Ac (Fm-3m) | DFT-r2SCAN | magnetic moment per atom: 0.00 Bohr magnetons per atom
MgNb4Sn2Ge (I4/mcm) | DFT-r2SCAN | magnetic moment per atom: 0.00 Bohr magnetons per atom